{"compound": "AgSb2O6", "space_group": "C2/c", "method": "r²SCAN", "average volume per atom [Å^3/atom]": 13}